Computed values

With HSE06 (relaxed in HSE06), we obtain for fluorine incorporated in place of oxygen in a low-density amorphous InGaZnO₄ network (mass density 5.24 g/cm³) (at an O site originally bonded to Ga at 1.82 Å, In at 2.15 Å, In at 2.19 Å) (remark: a learned potential made the glass; not checked against measurements; one site in one model; includes a lasting rearrangement of the glass) a transition level below conduction band (+1/-1) of -0.57 eV.